First-principles data

Rh3Co2Ru3 (Pmm2), +4.5% shear strain between [010] and [001]
functional: r²SCAN
density of states N(E) averaged over approximately EF ± 0.2 eV: 1.071 states/eV per atom
spin polarization near EF: 1.97 %
maximum atom-resolved spin moment: 1.931 μB
strain energy: 8.805 meV per atom
shearing stress: 4.699 GPa

NiTa3 (Pm-3n)
functional: LDA (VWN)
remark: doubtful: the average over energy may be far from the value at the Fermi level itself, and can even change the other way
density of states N(E) averaged over approximately EF ± 0.2 eV: 1.002 states/eV per atom

PbAg2Pd3 (Cmmm)
functional: r²SCAN
density of states N(E) averaged over approximately EF ± 0.2 eV: 0.262 states/eV per atom

InCu6Ni (P-6m2), on the lattice of AuCu6In
functional: GGA-PBEsol
density of states N(E) averaged over approximately EF ± 0.2 eV: 0.442 states/eV per atom

3R-NbS2 (R3m)
functional: rev-vdW-DF2
density of states N(E) averaged over approximately EF ± 0.2 eV: 0.935 states/eV per atom
Fermi velocity averaged over the Fermi surface: 2.264 10⁵ m/s

Mo2NiSi2 (C2/m), +2% uniaxial strain along [001], other dimensions held
functional: GGA-PBEsol
density of states N(E) averaged over approximately EF ± 0.2 eV: 0.577 states/eV per atom
strain energy: 5.440 meV per atom
axial stress under uniaxial loading (tensile positive): 6.746 GPa

GaS (P6_3/mmc), started as NiAs type
functional: r²SCAN
remark: doubtful
density of states N(E) averaged over approximately EF ± 0.2 eV: 0.288 states/eV per atom

ReUB3 (P6_3/mmc), +1.6% uniaxial strain along [11-20]
functional: r2SCAN+SOC
density of states N(E) averaged over approximately EF ± 0.2 eV: 0.834 states/eV per atom
strain energy: 4.749 meV per atom
axial stress under uniaxial loading (tensile positive): 8.040 GPa

Pt3TeSe3S2 (Cm)
functional: LDA
density of states N(E) averaged over approximately EF ± 0.2 eV: 0.205 states/eV per atom

Ti2MgC (R-3m)
functional: revTPSS
density of states N(E) averaged over approximately EF ± 0.2 eV: 0.565 states/eV per atom
Fermi velocity averaged over the Fermi surface: 2.616 10⁵ m/s

TiWPt2Al4 (Pmm2), -3% biaxial strain in the (001) plane
functional: optB88-vdW
density of states N(E) averaged over approximately EF ± 0.2 eV: 0.518 states/eV per atom

CrB-type YGe (Cmcm)
functional: r²SCAN
density of states N(E) averaged over approximately EF ± 0.2 eV: 0.453 states/eV per atom
Fermi velocity averaged over the Fermi surface: 5.128 10⁵ m/s

Ba3Ge4 (Immm), at 6 GPa
functional: GGA-PBEsol
density of states N(E) averaged over approximately EF ± 0.2 eV: 0.507 states/eV per atom

AuIn2Sb (Amm2)
functional: GGA-PBEsol
density of states N(E) averaged over approximately EF ± 0.2 eV: 0.367 states/eV per atom
Fermi velocity averaged over the Fermi surface: 8.401 10⁵ m/s

Mn4CaBaAs4 (Pm), +2% biaxial strain in the (001) plane, other dimensions held
functional: r²SCAN
density of states N(E) averaged over approximately EF ± 0.2 eV: 0.407 states/eV per atom
maximum atom-resolved spin moment: 3.881 μB

PbBe2S3 (P-3m1)
functional: LDA
density of states N(E) averaged over approximately EF ± 0.2 eV: 0.103 states/eV per atom

Pt7Cu (Fm-3m), at 2.5 GPa
functional: HSE
density of states N(E) averaged over approximately EF ± 0.2 eV: 0.693 states/eV per atom

FeSi-type AlPt, -0.8% uniaxial strain along [001]
functional: r²SCAN
density of states N(E) averaged over approximately EF ± 0.2 eV: 0.189 states/eV per atom
strain energy: 0.687 meV per atom
axial stress under uniaxial loading (tensile positive): -1.899 GPa

NiSi (Pmmn), +2.4% shear strain between [100] and [001]
functional: OFR2
density of states N(E) averaged over approximately EF ± 0.2 eV: 0.274 states/eV per atom
Fermi velocity averaged over the Fermi surface: 5.844 10⁵ m/s
strain energy: 2.423 meV per atom
shearing stress: 2.873 GPa

Al3Pt2 (P-3m1)
functional: rMS-RPBEl
density of states N(E) averaged over approximately EF ± 0.2 eV: 0.174 states/eV per atom

Sn3Rh7 (C2/m)
functional: TASK
density of states N(E) averaged over approximately EF ± 0.2 eV: 0.589 states/eV per atom

AlIrTiCa (P4/nmm)
functional: HSE
remark: doubtful: the average over energy may be far from the value at the Fermi level itself, and can even change the other way
density of states N(E) averaged over approximately EF ± 0.2 eV: 0.076 states/eV per atom

C15 LaOs2 (Fd-3m)
functional: PBEsol+SOC
density of states N(E) averaged over approximately EF ± 0.2 eV: 1.114 states/eV per atom

V4N (Pm-3m)
functional: GGA-PBEsol
density of states N(E) averaged over approximately EF ± 0.2 eV: 1.238 states/eV per atom

Ag2O (R-3m)
functional: r²SCAN
density of states N(E) averaged over approximately EF ± 0.2 eV: 0.666 states/eV per atom

W2CoNiSi2 (R-3m)
functional: HSE
density of states N(E) averaged over approximately EF ± 0.2 eV: 0.529 states/eV per atom

Ga3Zr2 (Cmcm)
functional: GGA-PBEsol
density of states N(E) averaged over approximately EF ± 0.2 eV: 0.428 states/eV per atom

Ga4NPSb2 (R3m)
functional: GGA-PBEsol
density of states N(E) averaged over approximately EF ± 0.2 eV: 0.160 states/eV per atom

Pd5Pt (P-62m), on the lattice of PtAg5
functional: r²SCAN
density of states N(E) averaged over approximately EF ± 0.2 eV: 2.640 states/eV per atom

Sc3S2 (R-3m), -1.5% biaxial strain in the (10-10) plane
functional: GGA-PBEsol
density of states N(E) averaged over approximately EF ± 0.2 eV: 0.935 states/eV per atom
strain energy: 4.651 meV per atom
average of the two in-plane principal stresses (tension taken as positive): -2.558 GPa

CdHf4C2As (P-6m2)
functional: SCAN
density of states N(E) averaged over approximately EF ± 0.2 eV: 0.462 states/eV per atom

CrVW3N5 (R3m), on the lattice of Nb3VCrN5
functional: HISS
density of states N(E) averaged over approximately EF ± 0.2 eV: 0.350 states/eV per atom